{"formula": "ThPd6Hg intermetallic", "sg": "P4/mmm", "xc": "DFT (r2SCAN)", "λ at the reflectance dip [nm]": 690, "reflectivity at the dip wavelength [%]": 43}
{"formula": "C27H24FeN2", "sg": "P1", "xc": "hybrid DFT (HSE06)", "theoretical minimum vertical gap between the valence and conduction bands [eV]": 3.57, "theoretical energy gap including spin-orbit interaction [eV]": 3.52}
{"formula": "sodium erbium bismuth telluride (Na3Er2BiTe6)", "sg": "C2/m", "xc": "r²SCAN+rVV10", "electron effective mass at 20° from c* [m₀]": 0.64, "electron effective mass along the b axis [m₀]": 0.92, "electron effective mass at 20° from the a axis [m₀]": 0.93}
{"formula": "nickel cobalt palladium sulfide (NiCoPdS4)", "sg": "Imma", "xc": "DFT (r2SCAN)", "spectral reflectance R(λ) at 450 nm [%]": 46, "spectral reflectance R(λ) at 550 nm [%]": 50, "spectral reflectance R(λ) at 633 nm [%]": 49, "spectral reflectance R(λ) at 650 nm [%]": 49}
{"formula": "strontium copper silicide (SrCu2Si2)", "sg": "I4/mmm", "xc": "DFT (r2SCAN)", "λ at the reflectance dip [nm]": 470, "reflectivity at the dip wavelength [%]": 36}
{"formula": "ZrTi2B6", "sg": "P6/mmm", "xc": "DFT (r2SCAN)", "average QTAIM atomic volume of Zr [Å³]": 11.1, "average QTAIM atomic volume of Ti [Å³]": 8.7, "average QTAIM atomic volume of B [Å³]": 9.0}
{"formula": "C12H9Cl2N5OZn2", "sg": "C2/c", "xc": "r²SCAN+rVV10", "electron effective mass along the b axis [m₀]": 6.5, "electron effective mass at 4° from the a axis [m₀]": 12}
{"formula": "MgRh2Zn2 intermetallic", "sg": "C2/m", "xc": "DFT (r2SCAN)", "absorption cross section per unit volume of a small sphere in water from 400 to 700 nm [μm²/μm³]": 19, "absorption cross section per unit volume of a small sphere in water from 700 to 1350 nm [μm²/μm³]": 5.3}